tetragonal Pd5Ni (P4/mmm, #123), (101) surface, 5.3 Å thick layer
functional: r2SCAN meta-GGA
⟨dNN⟩: 2.581 Å
slab thickness between the outermost nuclei: 4.566 Å
min. internuclear distance: 2.373 Å

tetragonal MgHfZrPd (P4mm, #99), (110) surface, 6.9 Å thick layer
functional: r2SCAN meta-GGA
⟨dNN⟩: 2.804 Å
slab thickness between the outermost nuclei: 4.809 Å
min. internuclear distance: 2.690 Å